SnO (Pmn2₁, no. 31), negative charge carriers (e⁻)
functional: HSE06 + spin-orbit coupling
Seebeck coefficient α for a doping density of 1e+18/cm³ at 300 K: -381 uV/K
Seebeck coefficient α for a doping density of 1e+19/cm³ at 300 K: -194 uV/K
Seebeck coefficient α for a doping density of 1e+20/cm³ at 300 K: -76 uV/K
Seebeck coefficient α for a doping density of 1e+21/cm³ at 300 K: -39 uV/K

KAg₂PS₄ (I4̄2m, no. 121)
functional: r2SCAN
wavenumber of the most intense infrared band: 522 cm⁻¹
IR intensity of the most intense mode: 988 km/mol
sum of IR intensities: 2213 km/mol
frequency of the highest polar LO mode: 546 cm⁻¹